Q: What does the bands' velocities (r2SCAN, with PBEsol's spin-orbit correction) give for tetragonal ReAl (space group No. 129)?
A: The plasma energy in r2SCAN, with any correction for spin-orbit coupling is 1.94 eV.

Q: What does the bands' velocities (r2SCAN, with PBEsol's spin-orbit correction) give for monoclinic Y₃HfN₄ (space group No. 12) (spin-orbit: if heavy)?
A: The plasma energy in r2SCAN, with any correction for spin-orbit coupling is 4.64 eV.

Task: estimate the the bands' velocities (r2SCAN, with PBEsol's spin-orbit correction) result for Th2C2As (space group C2/m) (spin-orbit: if heavy).
Answer: plasma energy in r2SCAN, with any correction for spin-orbit coupling 3.66 eV

Q: What does the bands' velocities (r2SCAN, with PBEsol's spin-orbit correction) give for PaZr (space group Pmmn)?
A: The plasma energy in r2SCAN, with any correction for spin-orbit coupling is 2.91 eV.